Simulation summary

compound; space group; case; functional; result
Zr4GaPbC2; P-6m2, No. 187; -; DFT-LDA; density of states N(E) averaged over approximately EF ± 0.2 eV 0.293 states/eV per atom
Nb5V2; I4/mmm, No. 139; -1.2% biaxial strain in the (001) plane; SevenNet-l3i5 (machine-learned potential); mean atomic volume 16.7 Å³/atom